{"compound": "cubic Co2MgO4", "space_group": "Fd-3m", "method": "DFT-r2SCAN", "rigidity modulus [GPa]": 83, "modulus of elasticity in tension [GPa]": 222}
{"compound": "cubic BiRhTb", "space_group": "F-43m", "method": "DFT-r2SCAN", "rigidity modulus [GPa]": 38, "modulus of elasticity in tension [GPa]": 102}
{"compound": "tetragonal BeNaAs", "space_group": "I41md", "system": "spin-restricted", "method": "DFT-r2SCAN", "rigidity modulus [GPa]": 34, "modulus of elasticity in tension [GPa]": 86}
{"compound": "tetragonal LiSi2BO6", "space_group": "I-42d", "method": "DFT-PBE", "rigidity modulus [GPa]": 51.4, "modulus of elasticity in tension [GPa]": 123}
{"compound": "cubic IrPS", "space_group": "P213", "method": "DFT-PBE", "rigidity modulus [GPa]": 126.5, "modulus of elasticity in tension [GPa]": 311}
{"compound": "Na4Be3Si3As2", "space_group": "Pmm2", "method": "r2SCAN+rVV10", "rigidity modulus [GPa]": 36, "modulus of elasticity in tension [GPa]": 86}
{"compound": "monoclinic TaTiNaO5", "space_group": "P21/m", "method": "DFT-r2SCAN", "rigidity modulus [GPa]": 28.3, "modulus of elasticity in tension [GPa]": 74}
{"compound": "perovskite NiKF3", "space_group": "Pm-3m", "method": "DFT-r2SCAN", "rigidity modulus [GPa]": 46, "modulus of elasticity in tension [GPa]": 116, "experiment": "shear modulus 45.6 GPa (perovskite, 298 K, Hill average of measured single-crystal constants, ultrasonic pulse)"}
{"compound": "hexagonal Li2O2", "space_group": "P63/mmc", "method": "DFT-PBE", "rigidity modulus [GPa]": 47, "modulus of elasticity in tension [GPa]": 117}
{"compound": "rhombohedral LuOCl", "space_group": "R-3m", "method": "r2SCAN+rVV10", "rigidity modulus [GPa]": 24, "modulus of elasticity in tension [GPa]": 62}
{"compound": "tetragonal ZrGeAs", "space_group": "P4/nmm", "method": "DFT-r2SCAN", "rigidity modulus [GPa]": 66, "modulus of elasticity in tension [GPa]": 166}
{"compound": "monoclinic PbGeMo2S6", "space_group": "Pc", "method": "r2SCAN+rVV10", "rigidity modulus [GPa]": 21, "modulus of elasticity in tension [GPa]": 53}
{"compound": "Lu2CdS4", "space_group": "Fd-3m", "method": "r2SCAN+rVV10", "rigidity modulus [GPa]": 25, "modulus of elasticity in tension [GPa]": 68}
{"compound": "hexagonal Be3Cr2B", "space_group": "P63/mmc", "method": "DFT-r2SCAN", "rigidity modulus [GPa]": 198, "modulus of elasticity in tension [GPa]": 407}
{"compound": "tetragonal Cu4CaSrO4", "space_group": "I-4m2", "system": "spin-restricted", "method": "DFT-r2SCAN", "rigidity modulus [GPa]": 30, "modulus of elasticity in tension [GPa]": 81}
{"compound": "rhombohedral SnInPd", "space_group": "R-3m", "system": "spin-restricted", "method": "DFT-r2SCAN", "rigidity modulus [GPa]": 26, "modulus of elasticity in tension [GPa]": 72}